Computed values

When a surface Ti atom (bonded to 5 N, and to O of the adsorbate; 0.1 Å above the adsorbate-free surface's top heavy atom; one of 2 alike) beside intact adsorbed SO2 on clean TiN(100) slab (adsorbed at a surface density of 0.86 × 10¹⁴ per cm²) is calculated with r2SCAN ΔSCF on r2SCAN+rVV10 geometries (remark: its lab check passed, but had no case like this), the E$_B$(Ti 2p3/2) − E$_B$(substrate Ti 2p3/2) is 0.61 eV, the initial-state contribution to the Ti 2p3/2 core-level shift relative to the substrate peak is 0.69 eV and the final-state term of ΔE$_B$(Ti 2p3/2) relative to the substrate peak is -0.08 eV.

When a surface Ti atom (bonded to 5 O, and to N of the adsorbate; 0.8 Å below the adsorbate-free surface's top heavy atom) beside intact adsorbed N2O on pristine anatase TiO$_2$(101) (adsorbed at a surface density of 0.86 × 10¹⁴ per cm²) is calculated with r2SCAN ΔSCF on r2SCAN+rVV10 geometries (remark: less sure for a transition metal in a compound), the E$_B$(Ti 2p3/2) − E$_B$(substrate Ti 2p3/2) is -0.02 eV, the initial-state contribution to the Ti 2p3/2 core-level shift relative to the substrate peak is -0.26 eV and the final-state term of ΔE$_B$(Ti 2p3/2) relative to the substrate peak is 0.24 eV.

We ran PBEsol ΔSCF on r2SCAN+rVV10 geometries on a surface Ti atom (bonded to 7 Si, and to O of the adsorbate; level with the adsorbate-free surface's top heavy atom; one of 2 alike) beside intact adsorbed Mo(CO)6 on pristine C54 TiSi$_2$(001) (adsorbed at a surface density of 0.64 × 10¹⁴ per cm²) (remark: its lab check passed, but had no case like this; the thin slab distorts; the surface is metastable, as it has a lower form; at best metastable, as a reacted form is lower) and found that its E$_B$(Ti 2p3/2) − E$_B$(substrate Ti 2p3/2) is 0.62 eV.